Simulation summary

BiCs₂SbS₄ (space group R3m) (1 + 1 superlattice) was studied in DFT (PBEsol), where its atomic volume equals 29 Å³ per atom.
Within PET-MAD-S 1.6 (machine-learned potential), Os₄YLa (space group Pmma) (2 + 2 superlattice) is found to have a Hill-averaged shear modulus GH of 43.07 GPa, an isotropic Young's modulus in the Voigt–Reuss–Hill (VRH) scheme of 118.3 GPa, a Voigt-Reuss-Hill Poisson ratio ν_VRH of 0.374, a polycrystalline longitudinal sound velocity of 3.813 km/s, a polycrystalline transverse sound velocity of 1.712 km/s and a Debye temperature (elastic) of 216.9 K.
Within DFT (r2SCAN), Ti4Ir (space group I4/m) is found to have an atomic volume of 16 Å³ per atom.
Within DFT-LDA, Al₂AuKO₄ (space group P-6m2) (1 + 1 superlattice) is found to have a theoretical bandgap of 1.1 eV.